Calculated properties

Calculations on tetragonal Ca$_2$NbPt$_3$Ge$_4$ in No. 115 with r2SCAN yield an elastic stiffness constant C$_{11}$ of 146 GPa, an elastic stiffness constant C$_{12}$ of 97.6 GPa, an elastic stiffness constant C$_{13}$ of 102 GPa, an elastic stiffness constant C$_{33}$ of 177 GPa, an elastic stiffness constant C$_{44}$ of 35.0 GPa and an elastic stiffness constant C$_{66}$ of 42.3 GPa.
With r2SCAN, we obtain for calcium ferrite-type CaAl$_2$O$_4$ a hole mass along the a-axis of 1.0 m_e, a b-axis hole effective mass of 5.9 m_e and a hole effective mass along [001] of 6.4 m_e.
Calculations on CeTi2O5 in P-1 with r2SCAN+U yield an electron effective mass m$_e$* along the a direction of 1.8 m_e and an electron effective mass along [010] of 6.9 m_e.
Calculations on NaNbSe2 in P63/mmc with r2SCAN yield a CBM effective mass of 0.62 m_e.
Calculations on triclinic V$_6$O$_5$F$_{19}$ in No. 1 with r2SCAN+U+rVV10 yield a per-atom electron population of the occupied V(3d) states of 2.7, a vanadium 3d band centre (filled states only, valence band top at zero) of -4.59 eV, a per-atom electron population of the occupied O(2p) states of 4.5, an oxygen 2p band centre (filled states only, valence band top at zero) of -3.31 eV, a per-atom electron population of the occupied F(2p) states of 5.4 and a fluorine 2p band centre (filled states only, valence band top at zero) of -3.67 eV.
With r2SCAN+rVV10, we obtain for monoclinic PbCd$_2$Br$_6$ in No. 12 a ΔH$_f$ of -1.0 eV/atom.
With r2SCAN, we obtain for Pd5AuZn6 in Cmmm a (ρλ)_max (worst transport axis) of 14.9 ×10⁻¹⁶ Ω m².
With r2SCAN+U, we obtain for monoclinic Tl$_2$NpO$_2$Cl$_4$ in No. 12 a Np–O nearest-neighbor distance of 1.75 Å, a Np–Cl nearest-neighbor distance of 2.67 Å and a Tl–Cl nearest-neighbor distance of 3.29 Å.